DFT results

Within r2SCAN+rVV10, KInTe₂ (I4/mcm, no. 140) is found to have a bulk elastic modulus of 22 GPa.